Simulation summary

Compound; Space group; System; Theory; Result
double perovskite SnMgLa₂O₆; -; T = 600 K; DFT (r2SCAN); "frequency at 50% cumulative lattice thermal conductivity 50 cm-1; frequency at 90% cumulative lattice thermal conductivity 182 cm-1"
NbMg₂LaN₄; Pmn2₁, orthorhombic; -; DFT (r2SCAN); "elastic modulus c44 41.8 GPa; elastic modulus c55 62.2 GPa; elastic modulus c66 53.2 GPa"